Simulation summary

Sc2BSe (P63/mmc) by GGA-PBEsol => theoretical density 4.38 g/cm3, E_hull (compound itself excluded from the hull) 263 meV per atom, DOS at the Fermi level 0.53 per eV per atom